Computed values

PBEsol on HSE06 geometries run on gallium mononitride, substitutional Ca impurity at the Ga site paired with a N vacancy defect, charge +1, spin 1/2, about Cs symmetry finished: total calcium spin population = 0.12 electrons, total gallium spin population = 0.52 electrons, total nitrogen spin population = 0.36 electrons
DD-PBE0 on HSE06 geometries run on monoclinic hafnium dioxide, substitutional Ca impurity at the Hf site paired with Li at an interstitial site, charge 0, spin 1/2, about C1 symmetry (remark: this charge is never the stable one) finished: total calcium spin population = 0.01 electrons, total hafnium spin population = -0.03 electrons, total lithium spin population = 0.00 electrons, total oxygen spin population = 1.02 electrons